the aqueous cleavage of the Si-Si bond of SiH3-SiH3 (a cluster model of silicon) by water, 2 further explicit waters, in pure water, direct path with no adduct by ωB97M-V/SMD//B3LYP-D4 (remark: this method missed its lab check) -> Gibbs energy of the reactant complex relative to the separated reactants (25 °C) 22.2 kJ/mol, Gibbs energy of the transition state relative to the separated reactants (Si-O forms, Si-Si breaks and H transfer, 25 °C) 145.6 kJ/mol, Gibbs energy of the product complex relative to the separated reactants (25 °C) -57.4 kJ/mol
C on Si's site with added F near the interface of nitrided SiO2 on the polar faces of 4H-SiC, Si-face 4H-SiC(0001)/nitrided SiO2 interface 1, 3.2 Å on the 4H-SiC side by HSE06 hybrid DFT (remark: one site in one model; not checked against measurements) -> binding energy (positive if bound) relative to a free F atom (charge 0 before and after) 1.62 eV, binding energy (positive if bound) relative to a free F atom (charge -1 before and after) 1.91 eV, binding energy (positive if bound) relative to a free F atom (Fermi level at mid-gap of 4H-SiC) 1.62 eV, binding energy (positive if bound) relative to a free F atom (Fermi level at the CBM of 4H-SiC) 1.91 eV
V_O in low-density a-InGaZnO4 (4.75 g/cm³), mean value over samples by r2SCAN meta-GGA (remark: a learned potential made the glass; not checked against measurements; the RPA puts such levels lower in energy) -> transition level below conduction band (+2/0, between each charge's most stable site) 0.00 eV
Al(CH3)2F on Al-terminated NiAl(100) by RPBE//rev-vdW-DF2 (remark: the same calculation in rev-vdW-DF2 missed its lab check; some starts fell apart, so it may be short-lived) -> adsorption energy (negative if bound) -1.16 eV, formation energy (against Al(s), CH4(g), HF(g) and H2(g)) -1.12 eV
bare C54-TiSi2(001), B atom (bonded to 3 H, and to Si and 2 Ti of the surface) of intact adsorbed BH3, coverage 0.64 per nm² by PBEsol ΔSCF on r²SCAN+rVV10 geometries (remark: not checked against measurements; the thin slab distorts; the surface is metastable, as it has a lower form; a bond of the surface opens) -> core-level B 1s binding-energy shift (relative to B bonded to 3 H in gaseous BH3, after adding the adsorbate-free surface's work function) -6.01 eV
clean MgO(100), one impact of a neutral 50 eV Ar atom, incident along the normal, aimed at a point 0.1 Å from the highest Mg atom, on a line that passes 0.10 Å from Mg at the top and 0.09 Å from O 2.1 Å below the top, slab at 0 K by r²SCAN molecular dynamics (remark: one trajectory, not a mean) -> greatest depth of the Ar (below the host's highest atom, negative above it) -0.60 Å, closest approach of the projectile to any Mg atom 1.35 Å, closest approach of the projectile to any O atom 2.21 Å, greatest recoil energy of any of the slab's Mg atoms 29.97 eV, greatest recoil energy of any of the slab's O atoms 25.93 eV
rutile MgF2, point defect Ru_i by r²SCAN with HSE06 band edges (remark: a lower state may be missing; a further charge may be stable; the carriers may be the host's own; a charge may not be stable) -> highest stable charge 4 e
GaAs, (Ga_As + N_As) complex, most stable configuration of each charge state by r2SCAN meta-GGA -> lowest principal value of the elastic dipole (positive if it expands the crystal) (charge -1, Fermi level at the valence band top) -13.8 eV, middle principal value of the elastic dipole (positive if it expands the crystal) (charge -1, Fermi level at the valence band top) -10.8 eV, highest principal value of the elastic dipole (positive if it expands the crystal) (charge -1, Fermi level at the valence band top) -9.8 eV